First-principles data

MgZn2S2Se (I-4m2) was studied in AM05, where its calculated band gap E_g equals 2.0 eV.
SrMg2O3 (Immm) was studied in DSH, where its calculated band gap E_g equals 6.5 eV.